Formula & Symmetry & Theory & Result \\
\hline
SrMn2O4 & Pmmn & r2SCAN+U & manganese 3d occupation number per atom 4.9; mean energy of the filled manganese 3d states measured from the valence band edge -3.34 eV; oxygen 2p occupation number per atom 5.1; mean energy of the filled oxygen 2p states measured from the valence band edge -2.96 eV \\
F12 Na6 Tl1 & R-3, No. 148 & r2SCAN shifted to the HSE06 gap & RI (long-wavelength limit) 1.47; optical permittivity ε_opt 2.15; refractive index at 589 nm 1.50; long-wavelength birefringence 0.055; birefringence (λ = 589 nm) 0.060; Abbe's number 16 \\